DFT results

With r2SCAN+rVV10, we obtain for the (110) face of orthorhombic Mg3HgSe4 in #31 (top layer MgSe, then MgSe and MgSe, from the bulk band edges) an electron affinity of 4.09 eV.
With r²SCAN, we obtain for the (111) face of cubic platinum (Pt) in #225 (top layer Pt, then Pt) a tensile surface stress averaged over directions of 5.6 N/m.